formula  symmetry  measured  theory  ΔEf [eV/atom]
Nb2O3I4  C2  -  r²SCAN+rVV10  -1.58
ordered Na0.25Li0.75N  Pmmm  -  r²SCAN  -0.28
FrSbPo2  R-3m  -  r²SCAN+rVV10  -0.44
LiScGeO4  Imma  -  GGA-PBE  -2.42
Rb2CO3  Cmcm  Rb2CO3 (P21/c): formation enthalpy = -1136 kJ/mol (298 K)  r²SCAN  -1.77
SrLa2FeO5  I4/mcm  -  GGA-PBE  -2.64
AgTe2I  P21  -  r²SCAN+rVV10  -0.14
CaFeO3  Pnma  -  r²SCAN  -2.27
CrMoBr6  Fdd2  -  r²SCAN+rVV10  -0.88
Sr2NH  R-3m  -  r²SCAN+rVV10  -0.81
Tl3W2Cl9  R3m  -  r²SCAN+rVV10  -1.13
PaSnSb  P4/nmm  -  r²SCAN+rVV10  -0.54
TaCo7P2  I4/mmm  -  r²SCAN  -0.27
CsAlTi2O6  I41/a  -  r²SCAN+rVV10  -3.14
CsCuCd2Te3  P2221  -  r²SCAN+rVV10  -0.59
Cd(VO)2(PO4)2  Fdd2  -  r²SCAN+U  -2.40